{"compound": "(0001)-oriented rhombohedral InGaO2 surface", "space_group": "R-3m", "method": "r2SCAN+rVV10", "remark": "may be polar", "surface energy [J m-2]": 1.91}